Crystal; Space group; System; Method; Remark; Result
Mo; Im-3m; 1/2⟨111⟩ pure screw dislocation, Burgers vector 1/2⟨111⟩, line along ⟨111⟩, dipole array with cores 24 Å apart; PBEsol; not checked against measurements; "lowest Voronoi volume change per atom with respect to the bulk, dislocation core -0.2 %; max. ΔV/V_bulk of the atomic Voronoi cells at the core 3.4 %"
Nb; Im-3m; mixed-character (71°) 1/2⟨111⟩ dislocation, Burgers vector 1/2⟨111⟩, line along ⟨111⟩, glide plane (110), dipole array with cores 23 Å apart; PBEsol; not checked against measurements; "lowest Voronoi volume change per atom with respect to the bulk, dislocation core -4.1 %; max. ΔV/V_bulk of the atomic Voronoi cells at the core 10.0 %; width of the edge displacement-difference profile between 25% and 75% of full slip 6.4 Å"